{"compound": "amorphous InGaZnO4 of low density (5.24 g/cm³)", "system": "In atom (neighbours O at 2.14, 2.15, 2.21, 2.21, 2.30 and 2.40 Å; nearest metal Ga at 3.14 Å; 4.56 Å from the defect) at an O vacancy holding one H (charge 0; as H on metal; the missing O was bonded to 2 Ga and 1 Zn; nearest metals Zn at 1.8 Å, Ga at 2.0 Å, Ga at 2.8 Å, Ga at 3.7 Å and Ga at 4.0 Å)", "method": "r2SCAN meta-GGA", "remark": "not checked against measurements; a learned potential made the glass; this method's Ga and In couplings were 30 to 70% too small in two measured radicals; the isotropic part lacks core polarization; this form is never the stable one in HSE06", "isotropic part of the ¹¹⁵In hyperfine tensor [MHz]": 110, "principal value of A(¹¹⁵In) with the smallest magnitude [MHz]": 107, "¹¹⁵In hyperfine coupling tensor principal component (intermediate in magnitude) [MHz]": 107, "¹¹⁵In hyperfine interaction along the principal axis of strongest coupling [MHz]": 115}